Task: estimate the r2SCAN result for LaNiAuSi2 (space group No. 119).
Answer: unscreened Drude plasma frequency ħω_p 4.87 eV, lowest bare plasma energy over all polarisations 4.42 eV, lowest plasmon energy 14.78 eV, solar absorptance α_s (opaque) 47 %, visible light transmittance of a 10 nm film 29 % and hyperbolic bandwidth 0.00 eV